Simulation summary

In4Zn2Ti5Zr in I4mm by PET-OMat-S (machine-learned potential) → E_f -0.19 eV/atom
InHg2AgSe4 in I-42m by DFT (LDA) (remark: doubtful: it includes the strain energy of another functional's geometry) → E_f -0.27 eV/atom
Al2CdSeTe3 in P1 by DFT-PBEsol → E_f -0.49 eV/atom
BaSn3Pd in I4mm by DFT (r2SCAN) → E_f -0.68 eV/atom